Simulation summary

WSi2 (I4/mmm, No. 139), nickel atom occupying a silicon lattice site, rich limits set by the pure elements or spontaneous vacancies, ignoring other compounds by DFT (r2SCAN) (remark: not checked against measurements; may not be converged with the cell's size) → solution energy (W-rich, Ni from bulk Ni) 0.73 eV, solution energy (Si-rich, Ni from bulk Ni) 1.20 eV
AlRu (Pm-3m, No. 221), tin atom occupying a ruthenium lattice site by DFT (r2SCAN) (remark: not checked against measurements; may not be converged with the cell's size) → solution energy (against bulk Sn and bulk Ru) 1.03 eV
amorphous Hf2Si2O5N2 with one added Ru atom, charge +2, Fermi level at mid-gap, mean over cells' lowest sites by DFT (r2SCAN) (remark: not checked against measurements; a learned potential made the glass) → solution energy (against bulk Ru) 3.10 eV, solution energy (against a free Ru atom) -3.17 eV
compacted amorphous SiO2, one CH4 molecule, at one cell's lowest site, centred 2.84 Å from the nearest atom of the undisturbed glass, closest contact H to O 2.25 Å by r²SCAN+rVV10 (remark: not checked against measurements; the glass is a bond-switching model) → solution energy (from the free gas, negative if bound) 0.11 eV, zero-point correction to the solution energy 0.11 eV
amorphous Ru70Ta30 with one added Mo atom, relaxed from the largest voids, mean over sites by PBEsol on r²SCAN geometries (remark: not checked against measurements; a learned potential made the glass) → solution energy (against bulk Mo) 0.20 eV
extra aluminum atom in phosphosilicate glass with a 1:8 P-to-Si ratio, charge +1, Fermi level at mid-gap, mean over cells' lowest sites by r²SCAN+rVV10 on r²SCAN geometries (remark: not checked against measurements; the glass is a bond-switching model) → solution energy (against bulk Al) -1.84 eV, solution energy (against a free Al atom) -5.57 eV
TiN (Fm-3m, No. 225), V_N–O complex, O next to 6 Ti, including the vacancy's formation, O taken from H2O with release of H2, removed N referred to the pure element by RPBE on rescaled r²SCAN geometries (remark: not checked against measurements) → solution energy (without zero-point energy) 0.73 eV, solution energy (with zero-point energy from r2SCAN) 0.51 eV
Ni3Si (Pm-3m, No. 221), V_Ni–B complex, B next to 8 Ni and 4 Si, including the vacancy's formation, B taken from α-rhombohedral B, removed Ni referred to the pure element by PBEsol on rescaled r²SCAN geometries (remark: not checked against measurements) → solution energy (without zero-point energy) 0.97 eV